According to r2SCAN+U, BaCe2O4 in Pnma has a nearest neighbours (Ce–O) of 2.34 Å and a nearest neighbours (Ba–O) of 2.79 Å.